First-principles data

| Compound | Theory | Remark | Hf–N bond length in the adsorbate [Å] | N–H bond length in the adsorbate [Å] |
|---|---|---|---|---|
| adsorbed Hf(NH2)(HI)I3 on Hf/N-terminated HfN(100) | rev-vdW-DF2 | the program warned about an electronic state | 2.20 | 1.03 |